DFT results

orthorhombic gallium monoxide (GaO) (space group #44) | r2SCAN meta-GGA | average volume per atom 15 A^3/atom
monoclinic calcium bismuth tantalum oxide CaBiTaO5 (space group #14) | r2SCANh | high-frequency relative permittivity 4.94 | frequency of the lowest Γ-point optical mode -118 cm^-1 | wavenumber of the highest vibrational mode at the Brillouin zone center with TO–LO splitting 865 cm^-1
monoclinic cadmium zinc telluride CdZn2Te3 (space group #9) | strained cells' levels (r2SCAN, without spin-orbit coupling) | hole deformation potential Ξ_h 2.2 eV
pyroxene-type BiGaO3 | derived from AMSET without the carriers' screening of phonons (r2SCAN's bands fitted to HSE06's, with spin-orbit coupling), and from the phonons' Boltzmann equation (r2SCAN) | figure of merit zT at 900 K and optimal electron doping, with κ_l scaled from its 300 K value 0.142
monoclinic WSeCl3(10-1) surface (space group #12) | r2SCAN meta-GGA | specific surface energy 0.0 J m-2
rhombohedral BiSbTe2S (space group #160) | rev-vdW-DF2 | average volume per atom 31 A^3/atom
orthorhombic hafnium niobium arsenide HfNbAs(001) surface (space group #62) | r2SCAN meta-GGA | electron work function 4.2 eV
orthorhombic RbKSbF5 (space group #63) | HSE06 hybrid DFT | static dielectric constant 7